{"formula": "sellaite (MgF2)", "case": "Cr-on-Mg substitution (CrMg)", "xc": "DD-RSH-CAM", "remark": "this charge state isn't settled", "nearest-neighbor Cr-F distance (charge state -1) [Å]": 2.20, "Cr dopant offset from the lattice site at q = -1 [Å]": 0.00}
{"formula": "CaF2", "sg": "Fm-3m", "case": "Cr-on-Ca substitution (CrCa)", "xc": "HSE06", "remark": "this charge state isn't settled", "nearest-neighbor Cr-F distance (charge state 0) [Å]": 2.11, "Cr dopant offset from the lattice site at q = 0 [Å]": 0.00, "nearest-neighbor Cr-F distance (charge state -1) [Å]": 2.47, "Cr dopant offset from the lattice site at q = -1 [Å]": 0.00, "nearest-neighbor Cr-F distance (charge state -3) [Å]": 2.54, "Cr dopant offset from the lattice site at q = -3 [Å]": 0.72}